r2SCAN+rVV10 predicts that the reaction O-H* + ZnEt2 → O-ZnEt* + C2H6 (first ligand exchange) on OH/H-terminated Ge(100)-(2×1), one of each per dimer, with all OH groups on the same side of the dimer row (1.28 nm² slab cell) has a length of the new Zn-O bond in the product of 1.82 Å.

LDA predicts that perovskite-phase BaTiO3 with In occupying 1 of the Ti sites and F occupying 1 of the O sites in 8 formula units (most stable configuration found, fully relaxed, P1 symmetry, pseudocubic a ≤ b ≤ c) (remark: not checked against measurements; the cell is polar, so this may be a frozen ferroelectric's response; includes local shifts around the defects) has an ionic polarization from formal charges of 15.5 μC/cm².

r²SCAN gives an O atom (bonded to 2 Ga and 2 Zn; to 2 Ga and 1 Zn without the defect; 3.73 Å from the defect) at an O vacancy (charge +2; the missing O was bonded to 1 Ga and 3 Zn; nearest metals Ga at 2.1 Å, Zn at 2.7 Å, Zn at 2.8 Å, Zn at 2.9 Å and Ga at 3.2 Å) in a-GaZnO (Ga:Zn = 1:1) (remark: not checked against measurements; a learned potential made the glass; includes a lasting rearrangement of the glass; without the cell's charged background, about 0.2 eV higher per unit of positive charge; with the core hole its sign may differ) an initial-state O 1s binding-energy shift (relative to its element's mean in the defect-free film) of 0.80 eV and an initial-state O 1s binding-energy shift (relative to the same atom without the defect) of 0.37 eV.

PBEsol on r2SCAN+rVV10 geometries gives perovskite-phase BaTiO3 with Ca occupying 2 of the Ba sites and Hf occupying 2 of the Ti sites in 8 formula units (single SQS realization, lattice and atoms fully relaxed at zero pressure, Cm, axes apc ≤ bpc ≤ cpc) (remark: not checked against measurements) a mean Born effective charge of O along a of -2.98 e, a mean Born effective charge of O along b of -2.98 e and a mean Born effective charge of O along c of -2.72 e.

PBE0-D3(BJ) on r2SCAN+rVV10 geometries predicts that one Ar atom in a-Zr2Al2O7 (at one cell's bottleneck, in a ring of 1 Al, 4 Zr and 5 O atoms, centred 1.73 Å from the nearest atom of the undisturbed glass, closest contact Ar to O 2.38 Å) (remark: not checked against measurements; a learned potential made the glass; bonds of the glass change; a lower path may be missing) has a barrier to permeation (highest point of the easiest path through the glass, relative to the free gas) of 5.20 eV and a barrier to diffusion (highest point of the easiest path through the glass, relative to the lowest site) of 3.88 eV.

rev-vdW-DF2 gives an ordered monolayer of the carboxylic acid C7H6O2 (R-COOH → RCOO* + H*, R = phenyl, H* on a surface anion) on bare GaN(10-10) (2.43 molecules per nm², 2 per cell) a mean number of bonds to the surface of 2 per molecule and a mean bond length from the molecule's O to the surface's Ga of 1.99 Å.

G0W0@ωB97X-D3(BJ)//ωB97X-D3(BJ) gives gaseous Sn(NMe2)2 (name: bis(dimethylamido)tin) (remark: not checked against measurements) a binding energy of occupied level 8 (counted from the highest, with levels of like energy grouped) of 14.9 eV, a binding energy of occupied level 9 (counted from the highest, with levels of like energy grouped) of 15.3 eV, a binding energy of occupied level 10 (counted from the highest, with levels of like energy grouped) of 16.5 eV, a binding energy of occupied level 11 (counted from the highest, with levels of like energy grouped) of 19.7 eV, a binding energy of occupied level 12 (counted from the highest, with levels of like energy grouped) of 20.1 eV and a binding energy of occupied level 13 (counted from the highest, with levels of like energy grouped) of 22.6 eV.

r2SCAN-D4//ωB97X-D3(BJ) gives the gas-phase protolysis Si(CH3)4 + CH3CH2OH → Si(CH3)3(OCH2CH3) + CH4 (remark: the same calculation in ωB97M-V missed its lab check on activation energies) an activation enthalpy at 298 K (from separated reactants, singlet path) of 174.7 kJ/mol.

LC-ωPBE-D3(BJ)/SMD//B3LYP-D4 with no outer waters gives the aqueous conversion of [Cu(H2P2O7)(H2O)2]⁻ (distorted T-shaped, singlet, ligand bound by 1 phosphoryl O, protonated at phosphoryl O ×2) to [Cu(H2P2O7)(H2O)3]⁻ (tetrahedral, singlet, ligand bound by 1 phosphoryl O, protonated at phosphoryl O ×2) (balanced by liquid water; ligand, in any protonation state: pyrophosphate) (remark: not checked against measurements) a standard Gibbs energy change at 25 °C of 14.5 kJ/mol.

rev-vdW-DF2 predicts that an ordered monolayer of the thiol C10H5F17S (R-SH → RS* + H*, R = 1H,1H,2H,2H-perfluorodecyl, H* on a surface anion) on clean MgO(100) surface (molecular coverage 3.25 nm⁻², 2 per periodic cell) (remark: this kind of calculation missed its lab check; such tilts were far too large; protons moved, so the layer isn't quite the equation's product) has a mean tilt of the tails from the surface normal of 33.5 degrees.

harmonic transition-state theory on RPBE//rev-vdW-DF2 predicts that the reaction Ir(EtCp)(cod)* → Ir(EtCp)* + cod* on Ir(111) precovered with 3.7 NH per nm² (1.61 nm² cell, cod: 1,5-cyclooctadiene) (remark: the layer has a lower arrangement that the search missed; the search may have missed a lower arrangement of the layer; only an estimate, as no saddle converged; may be too fast, as any rise to the separated fragments isn't counted; DFT didn't follow the whole path) has a log10 of the reaction probability per collision from the gas (300 °C, if the layer doesn't block it) of -35.6.

rev-vdW-DF2 predicts that the band of the antisymmetric N-H stretch of weakly hydrogen-bonded NH2 bonded to Si (one mode per cell) at the reacting site after the step N-H* + Ru(EtCp)(dmpd) → N-Ru(EtCp)* + Hdmpd (dmpd = 2,4-dimethylpentadienyl) on β-phase Si3N4 (0001) surface with areal densities of 6.0 NH2/nm² and 6.0 NH/nm² (lateral cell size 1.5 nm²) (remark: such values missed their lab check in r2SCAN+rVV10; the product may have lower forms) has a harmonic wavenumber of 3486 cm-1.

r2SCAN+rVV10 gives InMe3 adsorbed on 4H-SiC(000-1), with one H on each top C atom (molecular adsorption, coverage 1.02 nm⁻²) a shortest nonbonded distance from adsorbate In to surface H of 2.92 Å.

GGA-PBEsol gives diffusion of the pair of substitutional Ta and a vacancy on Al sites in bulk Al3Sc (remark: the same calculation in r2SCAN missed its lab check) a migration barrier of 1.50 eV.

HSE06-D3(BJ)//r2SCAN+rVV10 predicts that a neutral As atom on N's site in clean AlN(11-20) (1.07 nm² cell) (remark: its k-points omit Γ, so the gap may be too wide) has a theoretical gap of the thin slab with its surface states (with As in the top atomic layer) of 4.25 eV, a highest occupied level of the slab (with As in the top atomic layer, relative to vacuum) of -6.33 eV, a lowest unoccupied level of the slab (with As in the top atomic layer, relative to vacuum) of -2.08 eV, a theoretical gap of the thin slab with its surface states (with As in the second atomic layer) of 3.68 eV, a highest occupied level of the slab (with As in the second atomic layer, relative to vacuum) of -5.64 eV and a lowest unoccupied level of the slab (with As in the second atomic layer, relative to vacuum) of -1.96 eV.

HSE predicts that N on Si's site near the interface of pseudomorphic Si0.75Ge0.25 on Si(001) (0.3 Å into the Si from interface 1, at a site bonded to 4 Si) (remark: one site in one model) has a net spin moment (charge state +1) of 0.00 μB, a length of the N atom's shortest bond, to Si (charge state +1) of 2.006 Å and an intrinsic atomic orbital (IAO) charge of the N atom (charge state +1) of -0.79 e.

r2SCAN+rVV10 predicts that the reaction AsH3(g) → AsH2* + H* (dissociative adsorption; AsH2 goes to the Al atom and H to the N atom) at two bonded surface atoms (bare Al and bare N) on AlN(10-10) (clean surface) (periodic cell with a 1.23 nm² cross section) (remark: this method missed its lab check on barriers) has an activation barrier (from the adsorbed state) of 0.82 eV, a transition-state energy (relative to the separated reactants) of -0.16 eV and a reverse barrier of 2.09 eV.

G0W0@r2SCAN + r2SCAN relaxation energies gives platinum replacing tellurium in α-tellurium dioxide (P41212, no. 92) (remark: spin-orbit coupling matters here, and is left out; less sure for a partly filled d or f shell; the host's gap may be too narrow; not converged with the cell's size; not checked against measurements) a transition level above valence band (-1/-2) of 1.90 eV.

r²SCAN predicts that nitrogen replacing oxygen next to germanium replacing lanthanum in A-lanthanum oxide (defect charge 0, O site with CN = 4, host d(O–La) = 2.37–2.45 Å) has a Bader charge of O (one atom 2.2 Å from the defect's centre) of -1.38 e, a Bader charge of O (mean over 2 atoms 2.4 Å from the defect's centre) of -1.35 e, a Bader charge of La (one atom 2.9 Å from the defect's centre) of 2.07 e, a Bader charge of La (mean over 2 atoms 3.1 Å from the defect's centre) of 2.08 e, a Bader charge of O (mean over 2 atoms 3.3 Å from the defect's centre) of -1.41 e and a Bader charge of O (mean over 2 atoms 3.6 Å from the defect's centre) of -1.37 e.

r²SCAN predicts that a Ga atom (bonded to 4 O at 1.85 to 1.87 Å) in amorphous InGaZnO_x (In/Ga/Zn molar ratio 2/3/1) (defect-free quenched configuration #3) (remark: such values missed their lab check; a learned potential made the glass) has a quadrupole coupling C_Q of ⁷¹Ga of 25.3 MHz and a field-gradient asymmetry η of 0.27.

r2SCAN with HSE06 band edges gives platinum replacing tantalum in orthorhombic strontium bismuth tantalate (Cmc21, no. 36) (remark: a lower state may be missing; a further charge may be stable) a lowest stable charge of -3 e.

GGA-PBEsol gives the band of the Mo-C stretch of CH bonded to two C and Mo (mixed with the symmetric Mo-C stretch of CH bonded to two C and two Mo; one mode per cell) at the reacting site after the step C5H5* → C5H4* + H* (earlier: Cp is adsorbed alone) on clean Mo(110) surface (lateral cell size 1.1 nm²) (remark: such values missed their lab check in r2SCAN+rVV10; the product may have lower forms) a harmonic wavenumber of 357 cm-1.

r2SCAN+rVV10 gives a gain peak (mostly the C-H stretch of CH3 bonded to Si) in the infrared difference spectrum (after less before, reacting groups only, field normal to the surface, 20 cm-1 line width) of the step SiMe3Cl → SiMe3* + Cl* on clean (-111) facet of m-HfO2 (lateral cell size 1.3 nm²) (remark: such values missed their lab check in r2SCAN+rVV10; the product may have lower forms) a harmonic wavenumber of 3059 cm-1.

PBEsol ΔSCF on r2SCAN+rVV10 geometries predicts that a surface O atom (bonded to 2 Ga, and to Ti of the adsorbate; 1.8 Å below the adsorbate-free surface's top heavy atom) beside the adsorbed product of the step O-H* + TiCl4 → O-TiCl3* + HCl on hydroxylated β-Ga2O3(010), with 5.8 terminal OH and 5.8 bridging OH per nm² (coverage 0.73 per nm²) (remark: its lab check passed, but had no case like this; the product may have lower forms) has a core-level O 1s binding energy (from the vacuum level of the adsorbate-free surface, calibrated to one measured line) of 536.00 eV and a core-level O 1s binding-energy shift (relative to the substrate's own line) of 0.23 eV.